Simulation summary

aminated monoclinic HfO2(001), with 3.8 bridging NH2 and 3.8 bridging OH per nm², Mo(CO)6 adsorbed, 1.06 nm² cell
functional: transition-state theory on ωB97M-V//r²SCAN+rVV10
remark: not checked against measurements; the slab has a lower form
activation energy for molecular desorption from the Arrhenius equation at 250 °C: 0.59 eV
log10 k_des (k_des in s⁻¹) for desorption of the intact molecule at 150 °C: 9.8
log10 k_des (k_des in s⁻¹) for desorption of the intact molecule at 250 °C: 11.2
log10 k_des (k_des in s⁻¹) for desorption of the intact molecule at 350 °C: 12.1
log10 k_des (k_des in s⁻¹) for desorption of the intact molecule at 450 °C: 12.7

amorphous SiO₂ film surface with an areal OH density of 4.1/nm², reaction O-H* + Ta(NtBu)(NMe2)3 → O-Ta(NHtBu)(NMe2)3* (Ta(NtBu)(NMe2)3 = (tert-butylimido)tris(dimethylamido)tantalum) at a full inhibitor layer of (dimethylamino)trimethylsilane (bound by SiMe3(NMe2) + H* → SiC3H9* + C2H7N; 2.8 per nm²), 1.45 nm² cell
functional: HSE06-D3(BJ)//r²SCAN+rVV10
remark: not checked against measurements; one patch of a glass that a learned potential made; the slab has a lower form
ETS relative to the separated reactants: 1.84 eV
activation barrier relative to the adsorbed state: 2.60 eV
energy change of reaction from isolated reactants to adsorbed products: 1.22 eV

bare Ru(0001) surface, reaction Ru(EtCp)2 → C14H17Ru* + H* (by C-H scission; Ru(EtCp)2 = bis(ethylcyclopentadienyl)ruthenium) at a full inhibitor layer of benzenethiol (bound by PhSH → C6H5S* + ½ H2; 1.9 per nm²), 1.57 nm² cell
functional: r²SCAN+rVV10
remark: the inhibitors move aside, over an unknown barrier
length of the reacting C–H bond in the transition-state structure: 1.59 Å
length of the reacting H–Ru bond in the transition-state structure: 1.69 Å
length of the reacting C–Ru bond in the transition-state structure: 2.23 Å

NH₂/H-terminated Si(100)-(2×1) (one of each per dimer, all NH₂ on the same side of the dimer row), MoCl5 adsorbed on a full inhibitor layer of butanethiol (bound by BuSH + NH2* → C4H9S* + NH3; 3.4 per nm²), 1.18 nm² cell, gas at 10 Pa
functional: transition-state theory on r²SCAN+rVV10
remark: not checked against measurements; with estimated vibrations
log10 θeq of the intact molecule at 400 °C, neglecting reactions: -8.6

bare W(110), reaction HfCp(NMe2)3 → C11H22HfN3* + H* (by C-H scission; HfCp(NMe2)3 = (cyclopentadienyl)tris(dimethylamido)hafnium) at a full inhibitor layer of (dimethylamino)dimethyl(octyl)silane (bound by SiMe2(nOct)(NMe2) → SiC11H26N* + CH3*; 1.3 per nm²), less one molecule per cell,, 1.48 nm² cell
functional: r²SCAN+rVV10
remark: the inhibitors move aside, over an unknown barrier
length of the reacting C–H bond in the transition-state structure: 1.58 Å
length of the reacting H–W bond in the transition-state structure: 1.83 Å
length of the reacting C–W bond in the transition-state structure: 2.42 Å

Mo(110), with half a layer of O in threefold hollows (2×1), MoCl5 adsorbed on a full inhibitor layer of butanethiol (bound by BuSH → C4H9S* + ½ H2; 5.0 per nm²), less one molecule per cell,, 1.82 nm² cell
functional: r²SCAN+rVV10
remark: not checked against measurements; the adsorbed precursor is ionized, so this holds only at about one per cell; the reference layer relaxed to a lower form
non-dissociative adsorption energy (negative if bound): -1.68 eV

bare Cu(111) surface, bis(cyclopentadienyl)dimethylhafnium adsorbed on a full inhibitor layer of acetic acid (bound by AcOH → C2H3O2* + ½ H2; 6.7 per nm²), less one molecule per cell,, 1.48 nm² cell, gas at 10 Pa
functional: transition-state theory on rev-vdW-DF2//r²SCAN+rVV10
remark: not checked against measurements; with estimated vibrations
log10 θeq of the intact molecule at 250 °C, neglecting reactions: -10.2

disordered RuO2 layer on Ru(0001), with 3.8 OH per nm² (a model of ruthenium's native oxide), reaction C5H7O2* + H2 → Hacac + H* at a full inhibitor layer of acetylacetone (enol) (bound by Hacac + OH* → C5H7O2* + H2O; 2.5 per nm²), 1.57 nm² cell
functional: RPBE//r²SCAN+rVV10
remark: r2SCAN+rVV10 missed its lab check on layers' densities and losses; its electronic state is in doubt; one patch of a glass that a learned potential made
activation barrier relative to the adsorbed state: 1.14 eV
ETS relative to the separated reactants: 1.22 eV
energy change of reaction from isolated reactants to adsorbed products: 0.26 eV
reaction energy from the separated reactants to the separated products: 0.00 eV
reaction energy between isolated reactants and isolated products, surface annealed: -0.43 eV
desorption energy E_des of the gas-phase product: -0.26 eV

wurtzite-structure (B4) CoO(0001) with 5.7 bridging OH per nm², standing in for the native oxide of cobalt, reaction O-H* + Ru(tmm)(CO)3 → O-Ru(CO)3(tmm·H)* (Ru(tmm)(CO)3 = tricarbonyl(trimethylenemethane)ruthenium) at a full inhibitor layer of aniline (bound by aniline + OH* → C6H6N* + H2O; 3.6 per nm²), 1.40 nm² cell
functional: optB88-vdW//r²SCAN+rVV10
remark: not checked against measurements; from a constrained structure, not a true saddle; the true top may be higher; this method nearly closes the oxide's gap
ETS relative to the separated reactants: 1.97 eV
activation barrier relative to the adsorbed state: 2.78 eV
ΔETS, inhibited minus uninhibited surface, each at its best site: 1.80 eV

pristine TiN(100), reaction [C2H3O2]* + Mo(CO)6 → [C2H3O2]Mo(CO)5* + CO at a full inhibitor layer of acetic acid (bound by AcOH → C2H3O2* + ½ H2; 5.6 per nm²), less one molecule per cell,, 1.78 nm² cell, gas at 10 Pa
functional: transition-state theory on r²SCAN+rVV10
remark: not checked against measurements; an upper limit; other bonds change too; with estimated vibrations
log10 of the reverse rate constant in s⁻¹ at 250 °C: 10.2

GaN(0001) fully covered by OH and H₂O in a 3:1 ratio, one per top Ga site, reaction O-H* + Hf(NMe2)4 → O-Hf(NMe2)3* + HNMe2 (with further changes of bonds; Hf(NMe2)4 = tetrakis(dimethylamido)hafnium), 1.05 nm² cell
functional: optB88-vdW//r²SCAN+rVV10
remark: not checked against measurements; the polar slab has an unscreened field; the slab has a lower form
reaction energy between isolated reactants and isolated products, surface annealed: -4.18 eV

amorphous Ta₂O₅ film surface with an areal OH density of 4.7/nm², reaction O-H* + MoCl5 → O-MoCl4* + HCl at a full inhibitor layer of butanethiol (bound by BuSH + OH* → C4H9S* + H2O; 3.1 per nm²), 1.27 nm² cell, gas at 10 Pa
functional: transition-state theory on r²SCAN+rVV10
remark: not checked against measurements; from a constrained structure, not a true saddle; one patch of a glass that a learned potential made; the reference layer relaxed to a lower form; the slab has a lower form; with estimated vibrations
log10(ν / s⁻¹) of the reaction out of the adsorbed state at 400 °C: 13.5